According to RPBE on r2SCAN geometries, Mg migration by the vacancy mechanism in TaN (P-62m) (on Ta's site, paired with a vacancy of Ta) (remark: not checked against measurements; may not be converged with the cell's size) has a binding energy of the solute–vacancy pair (positive values mean binding) of -0.42 eV.

According to r2SCAN, Ir migration by the vacancy mechanism in HfC (Fm-3m) (on C's site, paired with a vacancy of C) (remark: not checked against measurements) has a binding energy of the solute–vacancy pair (positive values mean binding) of 0.35 eV.

At the PBEsol on r2SCAN geometries level, vacancy-assisted sodium migration in rhodium aluminide (RhAl) (Pm-3m) (occupying the Rh lattice site, associated with a missing Rh atom) (remark: not checked against measurements) shows a binding energy of the solute–vacancy pair (positive values mean binding) of 0.13 eV.